Calculated properties

r2SCAN+rVV10 gives a Fe atom occupying a Pt lattice site (FePt) (5-fold site) in GaPt2CaSi (No. 67) (1 out of 12) (remark: doubtful: it includes the strain energy of another functional's geometry) a ΔE_sub of 2.62 eV. r2SCAN meta-GGA gives a Sn atom occupying a Ga lattice site (SnGa) (site 4 of 4) in Al3Ga7 (No. 2) (1 out of 28) (remark: doubtful: it includes the strain energy of another functional's geometry) a ΔE_sub of 0.46 eV. PET-OMat-S (machine-learned potential) gives a Hf atom occupying a Fe lattice site (HfFe) in FeSi (iron monosilicide) (No. 221) (1 out of 16) a ΔE_sub of 3.18 eV. DFT (PBEsol) predicts that a Fe atom occupying a Rh lattice site (FeRh) in Rh4CaP3 (No. 123) (1 out of 16) has a ΔE_sub of 0.41 eV. PET-OMat-S (machine-learned potential) gives a N atom occupying a P lattice site (NP) (site 4 of 4) in Al3In3P4As2 (No. 156) (1 out of 12) a ΔE_sub of 0.38 eV. PET-OMat-S (machine-learned potential) predicts that a Bi atom occupying an As lattice site (BiAs) in Sc2AsSb (No. 123) (1 out of 8) has a ΔE_sub of 1.12 eV. r2SCAN+D3(BJ)-ATM predicts that a Mo atom occupying a Ge lattice site (MoGe) in stannite copper cadmium germanium selenide (1 out of 5) has a ΔE_sub of 0.62 eV. HSE06 hybrid DFT gives a Li atom occupying an Ag lattice site (LiAg) in AgAu2 (No. 139) (1 out of 9) a ΔE_sub of -0.97 eV. PET-MAD-S 1.6 (machine-learned potential) gives a Cd atom occupying a Zr lattice site (CdZr) (6-fold site) in AlZr3C2 MAX phase (No. 194) (1 out of 18) a ΔE_sub of 5.56 eV. r2SCAN meta-GGA gives a Sc atom occupying a Ta lattice site (ScTa) in FeTaAs (No. 62) (1 out of 8) a ΔE_sub of -1.45 eV. HSE06 hybrid DFT gives a Mn atom occupying a Ru lattice site (MnRu) in Al4Pt2RhRu (No. 99) (1 out of 4) (remark: doubtful: it includes the strain energy of another functional's geometry) a ΔE_sub of 2.20 eV. HSE06 hybrid DFT gives a Be atom occupying a Ga lattice site (BeGa) in Ga2In2PAs3 (No. 115) (1 out of 8) (remark: doubtful: it includes the strain energy of another functional's geometry) a ΔE_sub of 1.17 eV. DFT-LDA gives a Pb atom occupying an Al lattice site (PbAl) (site 1 of 6) in Al6Cu3Ru (No. 156) (1 out of 18) (remark: doubtful: it includes the strain energy of another functional's geometry) a ΔE_sub of 1.81 eV. rev-vdW-DF2 gives a Hf atom occupying a Ti lattice site (HfTi) (next to 1 Ru) in RuTaTi4 (No. 12) (1 out of 24) (remark: doubtful: it includes the strain energy of another functional's geometry) a ΔE_sub of 0.28 eV. r2SCAN+rVV10 gives a Cu atom occupying an Ag lattice site (CuAg) in AgNiRu2 (No. 65) (1 out of 9) a ΔE_sub of -1.03 eV. HSE06 hybrid DFT gives a Rb atom occupying a Sr lattice site (RbSr) (8-fold site) in Sr2GeO4 (strontium orthogermanate) (No. 14) (1 out of 8) a ΔE_sub of 5.26 eV. HSE06 hybrid DFT gives a Zr atom occupying a Mo lattice site (ZrMo) in WC-type molybdenum monocarbide (1 out of 18) a ΔE_sub of 1.08 eV. MACE-MPA-0 (machine-learned potential) gives P substituting for Ge (site 5 of 5) in Sn6CGe5 (P1) (1 in 10) a ΔE_sub of -0.09 eV. DFT (PBEsol) predicts that a Ta atom occupying a Hf lattice site (Ta_Hf) in FeV3Hf2 (No. 166) (1 out of 8) has a ΔE_sub of -0.14 eV. DFT (PBEsol) predicts that a K atom occupying a Sr lattice site (KSr) in tetragonal strontium molybdate (1 out of 8) has a ΔE_sub of 5.43 eV. PET-OMat-S (machine-learned potential) predicts that an As atom occupying an Au lattice site (AsAu) in L12-ordered CuAu3 (1 out of 24) has a ΔE_sub of 0.73 eV. optPBE-vdW predicts that Se substituting for O (6-fold site) in SrCu2O3 (Cmmm) (1 in 18) (remark: doubtful: it includes the strain energy of another functional's geometry) has a ΔE_sub of 3.86 eV. DFT (PBEsol) predicts that Sn substituting for Ga in GaAl3N3P (Cm) (1 in 4) (remark: doubtful) has a ΔE_sub of 0.89 eV. r2SCAN meta-GGA predicts that a vanadium atom occupying a Hf lattice site (site 2 of 2) in Bi2Pd4Hf3Sb2 (No. 42) (1 out of 9) has a ΔE_sub of 1.99 eV. MACE-MPA-0+D3(BJ) (machine-learned potential) predicts that a Pd atom occupying an As lattice site (PdAs) in CdAs2 (cadmium diarsenide) (No. 98) (1 out of 16) has a ΔE_sub of 0.79 eV. r2SCAN meta-GGA predicts that an O atom occupying a N lattice site (ON) (next to 3 Hf, 1 Sc and 2 Zr) in ZrHf2ScN4 (No. 10) (1 out of 16) has a ΔE_sub of -1.32 eV. rev-vdW-DF2 predicts that a F atom occupying a N lattice site (FN) (site 1 of 2) in Mg3N2 (magnesium nitride) (No. 206) (1 out of 16) (remark: doubtful: it includes the strain energy of another functional's geometry) has a ΔE_sub of -1.28 eV. PET-OMat-S (machine-learned potential) predicts that an Er atom occupying an Y lattice site (ErY) in RhYH6 (No. 166) (1 out of 4) has a ΔE_sub of 0.17 eV. DFT (PBEsol) gives a Cd atom occupying a Zn lattice site (CdZn) in AlZn2AgS4 (No. 121) (1 out of 8) a ΔE_sub of 0.39 eV. DFT-LDA predicts that a Mo atom occupying a Ti lattice site (MoTi) in Ti2HfScSb2 (No. 107) (1 out of 10) (remark: doubtful: it includes the strain energy of another functional's geometry) has a ΔE_sub of 0.52 eV. MACE-MPA-0 (machine-learned potential) gives a Cu atom occupying a Zn lattice site (CuZn) in ZnCdO2 (No. 122) (1 out of 8) a ΔE_sub of 2.32 eV. MACE-MPA-0 (machine-learned potential) predicts that a Sn atom occupying a Sb lattice site (SnSb) in La2AsSb (No. 166) (1 out of 7) has a ΔE_sub of 1.52 eV.